Computed values

* SrCu$_6$F$_8$ (strontium copper fluoride) in R$\bar{3}$: LAK calculated direct band gap 0.666 eV
* Ag$_3$SO$_4$F in P$\bar{4}$3m: r2SCAN meta-GGA calculated direct band gap 2.200 eV
* Pb$_2$SnHf$_3$O$_9$ (lead tin hafnium oxide) in Cmmm: GW (G₀W₀@r2SCAN) calculated direct band gap 2.891 eV, median photon energy of the optical transitions 6.691 eV
* MgCdHg2Se4 in P-1, +1.2% biaxial strain in the (010) plane: HSE06 hybrid DFT calculated direct band gap 2.096 eV